Relaxed structures from a DFT study of an ordered monolayer of the phosphonic acid C2H7O3P (R-PO(OH)2 → RPO3H* + ½ H2, R = ethyl) on bare W(110)

They can include metastable forms, forms that only their symmetry keeps from distorting, and reference structures, such as a clean host or a free molecule. Many lattices were held, and may come from another functional. Learned potentials proposed many of the starting structures, and made any amorphous part.

A slab (4 C, 12 H, 6 O, 2 P and 28 W atoms), relaxed in rev-vdW-DF2 with the first 14 atoms held:
52
Lattice="4.563 10.3248 0 -3.6504 2.5812 0 0 0 30" pbc="T T F"
W -1.825 1.291 1
W -2.738 3.872 1
W 0 3.872 1
W -0.913 6.453 1
W 1.825 6.453 1
W 0.913 9.034 1
W 3.65 9.034 1
W 0 0 3.235
W -0.913 2.581 3.235
W -1.825 5.162 3.235
W 0.913 5.162 3.235
W 0 7.744 3.235
W 2.738 7.744 3.235
W 1.825 10.325 3.235
W -2.737 3.867 5.459
W -0.001 3.871 5.482
W -0.911 6.456 5.502
W 1.824 6.455 5.494
W 0.913 9.037 5.46
W 3.654 9.038 5.506
W 2.734 11.611 5.505
W -0.91 2.59 7.601
W 2.735 7.742 7.605
W -1.835 5.153 7.68
W 0.9 5.153 7.693
W 0.01 7.75 7.749
W 1.79 10.303 7.74
W -3.623 2.611 7.766
O -0.119 0.166 9.87
O 0.917 5.021 9.908
O -0.165 7.65 9.904
O 1.887 10.265 9.921
H -0.597 5.015 10.141
O -1.544 5.411 10.08
P -1.432 6.997 10.446
H 0.529 10.643 10.612
P 3.219 10.019 10.663
O 3.352 8.489 11.04
H -1.904 2.536 11.272
H -0.164 2.281 11.534
C -1.162 2.12 11.972
C -1.43 7.058 12.247
C 3.17 10.944 12.212
H 1.822 6.63 12.349
H -0.129 8.777 12.547
H 1.239 4.09 12.573
H -0.671 6.337 12.598
H 2.194 10.748 12.69
C 2.497 5.882 12.792
H -1.228 2.676 12.921
H 3.946 10.521 12.873
H 2.377 5.9 13.886
